GaAs, complex of a S atom occupying an As lattice site and a Si atom occupying an As lattice site, charge 0, Cs symmetry, local vibrational mode: the 2nd highest of 3 | RPBE at r2SCAN's lattice | harmonic wavenumber (64-site cell, one k-point): 407 cm-1
short-circuited Ir(111)/Hf0.5Zr0.5O2(111)/Ir(111) capacitor with the film in the ferroelectric Pca2_1 phase, monodomain ordered-alloy ferroelectric 8 cation layers thick, fcc Ir constrained to its in-plane lattice, abrupt interfaces, polarization with respect to Fm-3m fluorite | HSE06 band edges on the r2SCAN+rVV10 line-up (remark: this method missed its lab check) | electron barrier (interface that the polarization points away from): 2.58 eV | electron barrier (interface that the polarization points toward): 2.72 eV | hole barrier (interface that the polarization points away from): 3.16 eV | hole barrier (interface that the polarization points toward): 3.02 eV